Computed values

## HfTi2O6 (Pbcn), no spin
r²SCAN+rVV10 results
ΔH_f: -3.54 eV per atom

## CuFeMn2N (P4/mmm)
r²SCAN results
ΔH_f: -0.21 eV per atom

## Mg19SbCN9S2 (P63/mmc)
r²SCAN results
ΔH_f: -0.86 eV per atom

## Pb2OI2 (C2/m)
r²SCAN+rVV10 results
ΔH_f: -0.95 eV per atom

## GaP3N6 (P2_1)
r²SCAN+rVV10 results
ΔH_f: -0.53 eV per atom

## FeMnF5 (Cmcm)
r²SCAN+U results
ΔH_f: -2.75 eV per atom

## Al2Co5Te3 (P4/nmm)
r²SCAN+rVV10 results
ΔH_f: -0.16 eV per atom

## SnCoNiO5 (P2_1/c)
r²SCAN+U+rVV10 results
ΔH_f: -1.37 eV per atom

## Si3BP5 (P-4)
r²SCAN+rVV10 results
ΔH_f: -0.16 eV per atom

## Ba2N (P-3m1)
r²SCAN results
ΔH_f: -0.59 eV per atom

## Ga4CuY (Cmcm)
r²SCAN results
ΔH_f: -0.41 eV per atom

## Sc2Mg2Se5 (C2/m)
r²SCAN+rVV10 results
ΔH_f: -1.71 eV per atom

## Ti6MnSn2 (P-62m)
r²SCAN results
ΔH_f: -0.26 eV per atom

## NiTcSi2 (P2_1/m)
r²SCAN results
ΔH_f: -0.42 eV per atom

## Ag2TiF6 (P42/mnm)
r²SCAN results
ΔH_f: -2.59 eV per atom

## Mn2Ti3N5 (C2/m)
r²SCAN results
ΔH_f: -1.34 eV per atom

## InWO4 (P-1), no spin
r²SCAN results
ΔH_f: -1.97 eV per atom

## VAuCl6 (P-1)
r²SCAN+U+rVV10 results
ΔH_f: -0.90 eV per atom

## WNF (P2_1/c)
r²SCAN+rVV10 results
ΔH_f: -1.48 eV per atom

## RuSF2 (P2_1)
r²SCAN+rVV10 results
ΔH_f: -1.45 eV per atom

## PbCdO4H2 (P2_1/c)
r²SCAN+rVV10 results
ΔH_f: -1.16 eV per atom

## AgF3 (P6122)
r²SCAN results
ΔH_f: -1.17 eV per atom

## CoCs2O3 (Cmcm)
HSE results
ΔH_f: -1.28 eV per atom

## NiGeWO6 (Pbcn)
r²SCAN+U results
ΔH_f: -1.84 eV per atom